Formula & Symmetry & System & Theory & Remark & Result \\
\hline
a free-standing (001) film of 6 cation layers cut from tetragonal (P42/nmc) HfO2 & - & indexed on a 3.6 × 3.6 × 5.2 Å cell, with 2 × (O replaced by 2 F) on each face per 25 Å² cell & r²SCAN+rVV10 & not checked against measurements; it may have no barrier to the lower form; only metastable & average bond length in cation layer 1 from the surface (averaged over both surfaces) 2.075 Å; average bond length in cation layer 2 from the surface (averaged over both surfaces) 2.152 Å; average bond length in cation layer 3 from the surface (averaged over both surfaces) 2.150 Å \\
methyl-functionalized amorphous SiO2 (model of SiOCH) with 2.8 Si-CH3/nm² and 1.4 OH/nm² & - & dicarbonyl(cyclopentadienyl)(ethyl)ruthenium adsorbed on a full inhibitor layer of (dimethylamino)trimethylsilane (bound by SiMe3(NMe2) + H* → SiC3H9* + C2H7N; 0.7 per nm²), 1.45 nm² cell & HSE06-D3(BJ)//r²SCAN+rVV10 & not checked against measurements; one patch of a glass that a learned potential made; the slab may have a lower form & adsorption energy of the intact molecule, negative when bound -0.70 eV \\
GaN(0001), with three Cl for every four top Ga atoms & - & etch step *GaCl + *N + HF(g) + HF(g) → *GaCl-F + *N-H + HF(g) (HF splitting its H-F bond over GaCl and N, with a second HF as the proton's relay), at a site where one N atom starts bonded to Ga at 1.93, Ga at 1.94, Ga at 1.95, Ga at 1.98 Å, 1.05 nm² cell & rev-vdW-DF2//r²SCAN+rVV10 & not checked against measurements; a higher saddle may lie on the way; other bonds change too; the polar slab has an unscreened field; the saddle covers only a later part of the step & E(TS) − E(adsorbed state) 1.84 eV; energy of the transition state relative to the isolated reactants 1.13 eV; effective barrier including desorption, defined as the largest rise from any state to a later state 1.84 eV \\
PdSi & Pnma & single Si self-diffusion hop by the vacancy mechanism, 3.61 Å jump with fractional vector 0.15, -0.5, -0.5 & PBEsol + a wind-force scattering model & the same calculation in r2SCAN missed its lab check; its sign is often wrong in transition metals & K (= Z*_w·ρ, j ∥ jump direction, negative along the electron flow) -110 micro-ohm cm \\
In-Ga-Zn oxide (amorphous, 3:1:2 metal atomic ratio) & - & Zn atom (bonded to 3 O; to 4 O without the defect; 1.84 Å from the defect) at an O vacancy (charge 0; the missing O was bonded to 1 In, 1 Ga and 2 Zn; nearest metals In at 1.4 Å, Zn at 1.8 Å, Zn at 2.6 Å, Ga at 3.0 Å and Ga at 3.6 Å) & HSE06 on r²SCAN geometries & such values missed their lab check; a learned potential made the glass & ⁶⁷Zn C_Q 10.5 MHz \\
otherwise H-terminated 4H-SiC(000-1) with bilayer steps & - & reaction B(CH3)3(g) → B(CH3)2* + CH3* (dissociative adsorption) at two neighbouring atoms of a step's edge (bare Si and bare Si), 2.62 nm² cell & transition-state theory on HSE06-D3(BJ)//r²SCAN+rVV10 & r2SCAN+rVV10 missed its lab check on barriers; a spin crossing wasn't calculated & log10 k (s⁻¹) for barrier crossing from the adsorbed state, 1100 °C 12.4; log10 k (s⁻¹) for barrier crossing from the adsorbed state, 1350 °C 12.5; log10 k (s⁻¹) for barrier crossing from the adsorbed state, 1600 °C 12.6 \\
RuAl & Pm-3m & substrate-free layer, 1.05 nm thick, parallel to the (110) plane, 5 atomic layers, with 7.9 Cl atoms/nm² adsorbed in an ordered layer on the top face & RPBE on rescaled r²SCAN geometries & this method missed its lab check on elements' work functions & (Φ_top + Φ_bottom)/2 4.60 eV \\
a-Y2Si2O7 & - & reaction Y-O + HF → Y-F + H-O of one molecule with one Y-O bond, at one 2.19 Å bond picked as typical, with the attacked Y bonded to 7 O, and the leaving O to 1 Si and 2 Y at angles of 97° and 123° to the bond, in the product & r²SCAN+rVV10 & a learned potential made the glass; other bonds change too; the molecule falls apart with no barrier; the attacked bond doesn't fully break & leaving-group distance d(Y–O_lg) at the attacked Y 2.35 Å; distance between the attacked Y and the F of the molecule 2.15 Å; F–H distance (F from the molecule, H the transferred atom) 1.86 Å; distance d(O–H) between the leaving and transferred atoms 0.97 Å \\